{"compound": "C₄H₆AuClN₂", "space_group": "P-1, #2", "method": "r2SCAN+rVV10", "number of electrons in occupied 5d states per Au atom": 9.5, "centre of gravity of the occupied Au 5d states with respect to the top of the valence band [eV]": -2.48, "number of electrons in occupied 2p states per C atom": 2.8, "centre of gravity of the occupied C 2p states with respect to the top of the valence band [eV]": -5.97, "number of electrons in occupied 2p states per N atom": 3.3, "centre of gravity of the occupied N 2p states with respect to the top of the valence band [eV]": -6.24}
{"compound": "FeGa₈Sc₂", "space_group": "P4/mmm, #123", "method": "r2SCAN meta-GGA", "number of electrons in occupied 4p states per Ga atom": 2.1, "centre of gravity of the occupied Ga 4p states with respect to the Fermi energy [eV]": -3.93}
{"compound": "Er₆MnTe₂", "space_group": "P-62m, #189", "method": "r2SCAN+rVV10", "number of electrons in occupied 5p states per Te atom": 4.4, "centre of gravity of the occupied Te 5p states with respect to the Fermi energy [eV]": -4.63}
{"compound": "Ca2Zn", "space_group": "C2/m", "method": "r2SCAN meta-GGA", "number of electrons in occupied 3d states per Zn atom": 10, "centre of gravity of the occupied Zn 3d states with respect to the Fermi energy [eV]": -7.29}
{"compound": "TlTiVO6", "space_group": "P42nm", "method": "r2SCAN meta-GGA", "number of electrons in occupied 3d states per V atom": 2.8, "centre of gravity of the occupied V 3d states with respect to the top of the valence band [eV]": -4.10, "number of electrons in occupied 2p states per O atom": 4.8, "centre of gravity of the occupied O 2p states with respect to the top of the valence band [eV]": -2.93}
{"compound": "Cu₆Ge₂Mg", "space_group": "P4/mmm, #123", "method": "r2SCAN meta-GGA", "number of electrons in occupied 3d states per Cu atom": 9.8, "centre of gravity of the occupied Cu 3d states with respect to the Fermi energy [eV]": -3.24, "number of electrons in occupied 4s states per Ge atom": 1.5, "centre of gravity of the occupied Ge 4s states with respect to the Fermi energy [eV]": -9.32, "number of electrons in occupied 4p states per Ge atom": 3.6, "centre of gravity of the occupied Ge 4p states with respect to the Fermi energy [eV]": -3.79}
{"compound": "K2Np3O8(SeO3)2", "space_group": "P-1", "method": "r2SCAN+U", "number of electrons in occupied 4p states per Se atom": 2.1, "centre of gravity of the occupied Se 4p states with respect to the top of the valence band [eV]": -4.84, "number of electrons in occupied 2p states per O atom": 4.6, "centre of gravity of the occupied O 2p states with respect to the top of the valence band [eV]": -2.54}
{"compound": "PoO(OH)2", "space_group": "P212121", "method": "r2SCAN+rVV10", "number of electrons in occupied 6p states per Po atom": 1.7, "centre of gravity of the occupied Po 6p states with respect to the top of the valence band [eV]": -4.39, "number of electrons in occupied 2p states per O atom": 5.0, "centre of gravity of the occupied O 2p states with respect to the top of the valence band [eV]": -2.70, "number of electrons in occupied 1s states per H atom": 0.3, "centre of gravity of the occupied H 1s states with respect to the top of the valence band [eV]": -5.86}